Simulation summary

AuCu (Pm-3m), (110) surface, 4.3 Å film; r2SCAN+SOC; electron work function: 5.01 eV